First-principles data

- Ti→Mn substitution at the coincident-site-lattice interface of C54 TiSi2(001) and cubic 3C-SiC(111) (Si-terminated), one solute atom per 0.59 nm², matched at 3:7 surface cells, rotated by 10.7°, SiC strained by 1.6% and 1%, with a the shortest axis and c the longest: PBEsol (remark: not checked against measurements; an idealized interface, with no sites tried inside the SiC) minimum segregation energy over all sites, relative to a substitutional site in bulk TiSi2 (negative if bound) -0.62 eV
- Ti substituting for Si at the coincidence interface of C54 TiSi2(001) with N-terminated wurtzite AlN(000-1), one antisite atom per 0.79 nm², matched at 4:9 surface cells, rotated by 0.1°, AlN strained by 2.5% and 1.9%, with a the shortest axis and c the longest: RPBE (remark: not checked against measurements; an idealized interface, with no sites tried inside the AlN) minimum segregation energy over all sites, relative to a substitutional site in bulk TiSi2 (negative if bound) -2.18 eV
- Mo-for-Ti substitution at the coherent TiSi2(C54)(001)/O-terminated SiO2(α-quartz)(0001) interface, substituting for Ti 1.2 Å from the interface plane, one solute atom per 0.59 nm², matched at 1:1 surface cells, rotated by 0.1°, SiO2 strained by -2.9% and -3.4%, with a the shortest axis and c the longest: r2SCAN (remark: not checked against measurements; an idealized interface, with no sites tried inside the SiO2) segregation energy relative to a substitutional site in bulk TiSi2 (negative = favorable segregation) 0.71 eV
- Co substituting for Ti at the coincidence interface of C54 TiSi2(001) with two sheets of graphene, substituting on the most open Ti site, one solute atom per 0.59 nm², matched at 1:4 surface cells, rotated by 0.1°, graphene strained by -2.8% and -3.4%, with a the shortest axis and c the longest: r2SCAN+rVV10 (remark: not checked against measurements; an idealized interface, with no sites tried inside the graphene) segregation energy relative to a substitutional site in bulk TiSi2 (negative = favorable segregation) -1.19 eV
- Mn substituting for Si at the coincidence interface of C54 TiSi2(001) with Ta-terminated WC-type TaN(0001), one solute atom per 1.38 nm², matched at 7:19 surface cells, rotated by 4.2°, TaN strained by -1.2% and -1.8%, with a the shortest axis and c the longest: RPBE (remark: not checked against measurements; an idealized interface, with no sites tried inside the TaN; may depend strongly on the coverage; the solute relaxes over 1 Å off that site) minimum segregation energy over all sites, relative to a substitutional site in bulk TiSi2 (negative if bound) -1.71 eV
- Mn_Si at the coincidence-site interface between C54 TiSi2(001) and TiN(111) terminated by Ti, substituting for Si 1.3 Å from the interface plane, one solute atom per 1.38 nm², matched at 7:19 surface cells, rotated by 4.2°, TiN strained by -3.1% and -3.6%, with a the shortest axis and c the longest: r2SCAN (remark: not checked against measurements; an idealized interface, with no sites tried inside the TiN; may depend strongly on the coverage; the host has moments that may be an artifact; the interface was relaxed in a higher electronic state; the solute relaxes over 1 Å off that site) segregation energy relative to a substitutional site in bulk TiSi2 (negative = favorable segregation) -1.28 eV
- P substituting for Ti at the coincidence interface of C54 TiSi2(001) with bcc Ta(110), one solute atom per 1.18 nm², matched at 6:15 surface cells, rotated by 10.7°, Ta strained by 1.6% and 0.2%, with a the shortest axis and c the longest: r2SCAN (remark: not checked against measurements; an idealized interface, with no sites tried inside the Ta; the solute relaxes over 1 Å off that site) minimum segregation energy over all sites, relative to a substitutional site in bulk TiSi2 (negative if bound) -3.53 eV